| crystal | symmetry | functional | bulk modulus B [GPa] | experiment |
|---|---|---|---|---|
| monoclinic Mg2AsP3 | C2, monoclinic | PBEsol | 45 | - |
| monoclinic Zn2Cd3PbSe6 | Cm, monoclinic | PBEsol | 44 | - |
| rhombohedral ZnMg4O5 | R-3m, rhombohedral | PET-OMAD-S (machine-learned potential) | 171 | - |
| tetragonal Cs3O4F | I4/mmm, tetragonal | PBEsol | 21 | - |
| Zr5NbC2N4 | Amm2 | MACE-MPA-0 (machine-learned potential) | 211 | - |
| zincblende GaAs | F-43m, cubic | AFQMC | 84 | bulk modulus 76.9 GPa (extrapolated to 0 K) |
| tetragonal Al2GaLu2N5 | I-4m2, tetragonal | PBEsol | 160 | - |
| monoclinic Cd2GeSiAs2P2 | C2, monoclinic | PBEsol | 70 | - |
| orthorhombic SnCSi6 | Pmm2, orthorhombic | HSE06 | 97 | - |
| orthorhombic AlInMn | Pmmm, orthorhombic | PET-OMat-S (machine-learned potential) | 98 | - |
| tetragonal Be4CdTe5 | I-4m2, tetragonal | PBEsol | 56 | - |
| orthorhombic CuSiS3 | Pmma, orthorhombic | HSE06+D3(BJ) | 39 | - |